## Co2ReTaB2 (Pmn2_1), spin-restricted
r2SCAN results
formation enthalpy: -0.5 eV atom⁻¹

## BeGeP2 (Pna2_1)
r2SCAN results
formation enthalpy: -0.3 eV atom⁻¹